Calculated properties

[r2SCAN] Gd3Ni6Al2 (Im-3m), (111) surface: workfunction = 3.7 eV
[r2SCAN+rVV10] Gd3InO (Pm-3m), (221) surface: workfunction = 3.3 eV